* gaseous NiF, name: nickel monofluoride: CCSD(T)//ωB97X-D3(BJ) (remark: not checked against measurements; a ground state's spin is unsure; an electronic state is unsure; not a one-electron transition, so may not be a spectrum's first strong band) first VDE of the corresponding monoanion 1.50 eV
* gaseous CoF2(NH2), name: amidodifluorocobalt: ωB97M-V//ωB97X-D3(BJ) (remark: not checked against measurements; a structure keeps a stray imaginary mode; not a one-electron transition, so may not be a spectrum's first strong band) first VDE of the corresponding monoanion 3.41 eV
* gaseous RuS3, name: ruthenium trisulfide: ωB97M-V//ωB97X-D3(BJ) (remark: not checked against measurements; unsure, as CCSD(T) disagrees; the double hybrid and the other functionals disagree) first VDE of the corresponding monoanion 3.19 eV
* gaseous RuFCl2, name: dichlorofluororuthenium: B2GP-PLYP-D3(BJ)//ωB97X-D3(BJ) (remark: not checked against measurements) first VDE of the corresponding monoanion 4.15 eV